SrF2(111) surface, reaction Sr(OiPr)* + F* → Sr vacancy + SrF(OiPr)(g) at a top Sr atom (originally bonded to 7 F), simulation cell with a 1.29 nm² cross-section parallel to the surface
functional: rev-vdW-DF2//r²SCAN+rVV10
remark: not checked against measurements
energy cost of releasing the etch product from the surface into the gas phase: 6.20 eV

copper dialuminide in I4/mcm, interstitial N paired with Ru substituting for Cu, θ phase, 96-atom host supercell
functional: RPBE on rescaled r²SCAN geometries
remark: not checked against measurements
binding energy of the lowest-energy configuration found (positive = attractive): 0.099 eV

SiC in P63mc, recoiling C atom, 4H polytype, on one of the polytype's inequivalent sites, bonded to 4 Si, 192-atom cell at 0 K, kicked along [0.01 0.04 -0.05 1], 69° from pointing at a bonded neighbour, on a line that passes 0.1 Å from the Si atom 3.1 Å ahead, one trajectory after a recoil of 67.5 eV
functional: r²SCAN molecular dynamics
kinetic energy of the primary knock-on atom at 24.01 fs: 11.49 eV
kinetic energy of the primary knock-on atom at 35.81 fs: 5.82 eV
kinetic energy of the primary knock-on atom at 53.39 fs: 1.51 eV
kinetic energy of the primary knock-on atom at 80.73 fs: 0.83 eV
kinetic energy of the primary knock-on atom at 121 fs: 0.54 eV
kinetic energy of the primary knock-on atom at 181.81 fs: 0.63 eV

a-In–Ga–Zn–O with cation ratio In:Ga:Zn = 1:3:6, Zn atom (bonded to 4 O at 1.93 to 2.05 Å), defect-free, melt-quenched sample 5
functional: LAK on r²SCAN geometries
remark: such values missed their lab check; a learned potential made the glass
⁶⁷Zn quadrupole coupling C_Q (eQV_zz/h): -16.4 MHz

Ga-Zn-O in the amorphous phase (Ga:Zn at. ratio 5:1), Ga atom (bonded to 5 O at 1.86 to 2.08 Å), defect-free, melt-quenched sample 5
functional: r²SCAN with semicore states
remark: such values missed their lab check; a learned potential made the glass
C_Q (e²qQ/h) of ⁷¹Ga: -21.1 MHz

monoclinic zirconium(IV) oxide in P21/c, Cl atom occupying an O lattice site (ClO), 3-coordinate O site, mean O–Zr bond length 2.09 Å, spin-only moments 1 μB (charge 0) and 0 μB (charge -1)
functional: HISS
remark: a lower electronic state was found; the host also self-traps holes; such values missed their lab check
Eem^vert (h⁺ capture, initial q = -1): 5.26 eV

rutile germanium(IV) oxide in P42/mnm, Au atom occupying a Ge lattice site (AuGe), M_tot = 0 μ_B at q = +1, M_tot = 1 μ_B at q = 0, metastable state at q = 0
functional: DD-r²SCAN
(+/0) CTL above the VBM: 2.45 eV
(+/0) CTL below the CBM: 2.55 eV

gas-phase addition MoOCl4 + SiH3N(CH3)2 → Mo(N(CH3)2)(SiH3O)Cl4
functional: ωB97X-D3(BJ) (ωB97X-V for some structures)
entropy change of the reaction at 298 K and 1 bar: -165.7 J/(mol K)
change in zero-point energy on reaction: 2.7 kJ/mol

bare Cu2O(111), surface Cu atom (bonded to H and O; 0.8 Å below the adsorbate-free surface's top heavy atom) beside reacted SiH3(NiPr2) (split into C6H16NSi (on Cu and O) and H (on Cu)), coverage 0.81 per nm²
functional: r²SCAN+rVV10
remark: another termination may be more stable; the surface is metastable, as it has a lower form; includes a rearrangement of the slab; other products may be lower
Cu–H bond length: 1.64 Å
Cu–O bond length: 1.90 Å

(101)-oriented alpha-cristobalite SiO2 with 4.9 Q3 Si-OH surface sites per nm², band of the O-H stretch of hydrogen-bonded OH bonded to Hf and Si (one mode per cell) at the reacting site after the step Hf-O-H* + InMe3 → Hf-O-InMe2* + CH4 (earlier: HfCl4 binds at O-H and loses Cl as HCl, then H2O replaces the grafted group's Cl with OH, releasing HCl (three times)), cell covering 1.6 square nanometres
functional: PBEsol
remark: not checked against measurements; noisy force constants; the product may have lower forms
surface-normal component of the infrared intensity per cell: 83 km/mol

adsorbed HfH(NH)F on Hf/N-terminated HfN(100)
functional: RPBE//rev-vdW-DF2
remark: the same calculation in rev-vdW-DF2 missed its lab check
E_form using solid Hf and HF, NH3 and H2 gases as references: -3.38 eV

c-diindium trioxide, Se atom occupying an O lattice site (SeO), q = +4, Se relaxed off-site to a vacancy–interstitial-like geometry, no electron–phonon scattering, defect density 1e20 cm⁻³
functional: HSE06 (partly with r²SCAN force constants) + T-matrix and Boltzmann transport
remark: the same calculation in r2SCAN missed its lab check on dopants that give free carriers; the defect's scattering is probably a little low
κph at T = 200 K: 8.49 W/(m K)
κph at T = 400 K: 5.33 W/(m K)
κph at T = 600 K: 4.16 W/(m K)

HCHO(ads) → HCO(ads) + H(ads) on Rh(111) at a Cl precoverage of 6.0 nm⁻², 1.01 nm² of surface per periodic cell
functional: RPBE//rev-vdW-DF2
remark: any barrier to entering the layer is left out
apparent activation barrier, referenced to the gas-phase reactant: 0.39 eV

Ru(0001) (clean), band of the symmetric C-H stretch of CH2 bonded to C and three Ru (one mode per cell) at the reacting site after the step ZnEt* → Zn* + Et* (earlier: ZnEt2 dissociates at its bond to Et), cell covering 1.0 square nanometres
functional: rev-vdW-DF2
remark: such values missed their lab check in r2SCAN+rVV10; the product may have lower forms
harmonic frequency: 2307 cm^-1

rutile titanium(IV) oxide in P42/mnm, Ni atom occupying a Ti lattice site (NiTi), charge -2, spin 1, about D2h symmetry, nucleus: O with 2 Ti at 1.87 Å and 1 Ni at 2.04 Å, 2.04 Å from the atom with the most spin, mean of 2 alike
functional: HSE06
Np↑ − Np↓ in the atom's PAW sphere: 0.015 electrons

O vacancy in amorphous In–Ga–Zn–O with a cation ratio In:Ga:Zn of 10:1:1, realization no. 2 of the 177-atom cell
functional: HISS + transition-state theory with r²SCAN prefactors
remark: a learned potential made the glass; not checked against measurements
log10(D [cm²/s]) (q = +2, T = 100 °C): -20.4
log10(D [cm²/s]) (q = +2, T = 200 °C): -16.6

a 6-atom Nb cluster on monolayer WS2, lowest form found, unreacted with the surface
functional: HSE06+D3(BJ)//r²SCAN+rVV10
remark: the same calculation in r2SCAN+rVV10 missed its lab check
cohesive energy per atom of the adsorbed cluster, including its bonding to the surface, vs. free atoms (positive = bound): 4.52 eV
ΔE of fission into supported clusters of size 4 and 2: 3.93 eV

BP:C (F-43m, [C] = 2.7×10²¹ cm⁻³, 6.25% of the B sublattice), neutral dopants in a periodic supercell, undoped r2SCAN lattice parameters, without SOC
functional: r²SCAN
remark: the same calculation in HSE06 missed its lab check
calculated Eg(charged) − Eg(neutral) for the undoped host with as many extra electrons in jellium: -0.020 eV
electron optical effective mass (undoped host, same electron concentration, jellium background): 0.443 mₑ
bare free-carrier plasmon energy of the impurity-free host with the same number of added electrons in jellium: 2.89 eV

ligand redistribution Mo(CH3)3Cl2(g) + Al(CH3)3(g) → Mo(CH3)4Cl(g) + Al(CH3)2Cl(g)
functional: transition-state theory with Eckart tunneling on r²SCAN-D4//ωB97X-D3(BJ)
remark: not checked against measurements; a lower saddle may exist; overstated, as the saddle lies below the reactants
log₁₀[k∞(100 °C)/(cm³ molec⁻¹ s⁻¹)]: -14.7
log₁₀[k∞(200 °C)/(cm³ molec⁻¹ s⁻¹)]: -14.8
log₁₀[k∞(300 °C)/(cm³ molec⁻¹ s⁻¹)]: -14.7
log₁₀[k∞(400 °C)/(cm³ molec⁻¹ s⁻¹)]: -14.7

P-for-Mo substitution at the commensurate interface of tetragonal MoSi2(110) with two-layer graphene, 0.71 nm² per solute atom, 4:13 coincidence of surface unit cells, 13.9° in-plane rotation, strain in graphene of 2.1% and 1.8%
functional: RPBE+D4
remark: not checked against measurements; an idealized interface, with no sites tried inside the graphene
E_seg,min (from a substitutional site in bulk MoSi2, negative if bound): -3.89 eV

W(110)-(2×1) with 0.5 ML of O in threefold hollow sites, O atom (in OH; bonded to H, and to 3 W of the surface) of the adsorbed product of the step H2O → OH* + H* (H2O dissociates at a bond to H), surface coverage 0.88 nm⁻²
functional: r²SCAN on r²SCAN+rVV10 geometries
remark: the product may have lower forms
Bader charge on O in the ground state: -1.28 e
net Bader charge of the core-ionized oxygen atom, core-hole charge included: -0.89 e
core-hole-induced increase in the adsorbate's Bader electron count (overestimates CT): 0.45

amorphous InGaZnO4 with 6.9 OH/nm², band of the In-O stretch of O bonded to Ga, In and Sn (mixed with the Sn-O stretch of O bonded to Ga, In and Sn; one mode per cell) at the reacting site before the step O-SnMe3* + H2O → O-SnMe2(OH)* + CH4 (earlier: SnMe4 binds at O-H and loses Me as CH4), cell covering 1.2 square nanometres
functional: PBEsol
remark: not checked against measurements; one small patch, and a learned potential made the glass
surface-normal component of the infrared intensity per cell: 4.5 km/mol

OsAl intermetallic in Pm-3m, Os randomly substituted for Al, defect concentration 12% on the Al sublattice, 6.1 per 100 sites overall, FM starting configuration
functional: r²SCAN on PBEsol geometries
remark: this functional tends to overestimate metals' moments; relaxed without spin
Fermi-level DOS per atom: 0.61 states/(eV atom)

rutile tin(IV) oxide, Au atom occupying a Sn lattice site (AuSn), ground-state configuration in each charge state
functional: DD-r²SCAN
remark: the supercell may bias an open shell's anisotropy; not checked against measurements
slope of the defect formation energy versus biaxial strain in the (001) plane (tensile positive) for charge state 0: 58 meV/%
formation energy change per unit tensile strain under [100] uniaxial stress, defect charge 0: 12 meV/%

In-Ga-O in the amorphous phase (In:Ga at. ratio 2:1), O atom (bonded to 2 In and 1 Ga; 2.79 Å from the defect) at an O vacancy holding one H (charge +1; as H on metal; the missing O was bonded to 4 In; nearest metals In at 2.1 Å, In at 2.1 Å, In at 2.4 Å, In at 2.5 Å and Ga at 3.4 Å)
functional: LAK on r²SCAN geometries
remark: such values missed their lab check; a learned potential made the glass
¹⁷O C_Q: 4.54 MHz

reaction TiCpCl3(g) + 7/2 SiH4(g) → TiSi2(s) + CpH(g) + 3/2 SiCl2(g) + 13/2 H2(g)
functional: optB88-vdW//rev-vdW-DF2
remark: this method missed its lab check, putting depositions too far uphill
reaction energy (electronic): 3.01 eV
reaction free energy at 200 °C with each gas at 1 bar: 0.21 eV
reaction free energy at 300 °C with each gas at 1 bar: -0.32 eV
reaction free energy at 400 °C with each gas at 1 bar: -0.86 eV

elementary step Mo(acac)3* → Mo(CH3C(O)CC(CH3)O)(acac)2* + H* on Mo(110) with 24.0 B nm⁻² preadsorbed, 1.75 nm² cell, acac: acetylacetonate
functional: r²SCAN+rVV10//rev-vdW-DF2
remark: the same calculation in rev-vdW-DF2 missed its lab check on clean surfaces' barriers; the search may have missed a lower arrangement of the layer
Ea from the adsorbed reactant: 1.02 eV
apparent activation barrier, referenced to the gas-phase reactant: -0.89 eV

Ru-site Ti at the commensurate RuAl(110)/3C-SiC(111) heterointerface, Si-terminated on the SiC side, solute substitution for Ru at a distance of 1.1 Å from the interface plane, one solute per 1.64 nm², 13:20 surface-cell coincidence, 16.1° rotation, strain on SiC 0.8% and -1.3%
functional: r²SCAN
remark: not checked against measurements; an idealized interface, with no sites tried inside the SiC; the host has moments that may be an artifact
E_seg relative to a substitutional site in bulk RuAl (negative if bound): -0.26 eV

ligand redistribution CuCl(g) + Ga(CH3)3(g) → Cu(CH3)(g) + Ga(CH3)2Cl(g)
functional: collision-limit rate theory on r²SCAN-D4//ωB97X-D3(BJ)
remark: not checked against measurements; no saddle was found, and the real rate may be far lower; the pair may be trapped as a complex
base-10 logarithm of an upper limit to the limiting high-pressure rate constant k∞ in cm³ molecule⁻¹ s⁻¹ at 100 °C: -9.5
base-10 logarithm of an upper limit to the limiting high-pressure rate constant k∞ in cm³ molecule⁻¹ s⁻¹ at 200 °C: -9.5
base-10 logarithm of an upper limit to the limiting high-pressure rate constant k∞ in cm³ molecule⁻¹ s⁻¹ at 300 °C: -9.4
base-10 logarithm of an upper limit to the limiting high-pressure rate constant k∞ in cm³ molecule⁻¹ s⁻¹ at 400 °C: -9.4

a-In–Ga–Zn–O with cation ratio In:Ga:Zn = 4:2:3, In atom (with a share of the trapped electrons; neighbours O at 2.13, 2.17 and 2.25 Å; nearest metal In at 2.95 Å; 1.88 Å from the defect) at an O vacancy with one H 3.5 Å away (charge -1; as H on metal; the missing O was bonded to 3 In and 1 Zn; the metals nearest to the vacant site are In at 1.9 Å, In at 2.2 Å, In at 2.2 Å, In at 2.4 Å and Zn at 2.9 Å)
functional: r²SCAN
remark: such values missed their lab check, which had only other elements; a learned potential made the glass; it may ionize in a larger cell; metals trap two of the electrons, and in HSE06 such forms are almost never as stable as charge +1
C_Q (e²qQ/h) of ¹¹⁵In: -220 MHz
EFG asymmetry parameter η: 0.63

reaction H2* → 2 H* on Ru/Si-terminated CsCl-type RuSi(110) precovered with 6.2 P per nm², 0.97 nm² of surface per periodic cell
functional: rev-vdW-DF2
transition-state H–H bond length for the bond being broken: 0.79 Å
magnitude of the TS imaginary frequency with the slab atoms held fixed: 521 cm^-1
total net Bader charge of the adsorbed species in the TS geometry: 0.00 e
change in forward activation energy on including zero-point energy: 0.03 eV

aqueous oxidation of the Si-Si bond of Si(NH2)3-SiH3 (a cluster model of silicon-rich nitride) by H2O2, stepwise oxidative pathway, 1 M etchant, 3 added explicit waters
functional: ωB97M-V/C-PCM//B3LYP-D4
remark: this method missed its lab check
largest free energy barrier at 25 °C measured from the reactants or any preceding minimum: 52.6 kJ/mol
log10 of the reaction rate per bond in 1/s from the Eyring equation at 25 °C with 1 M etchant: 3.6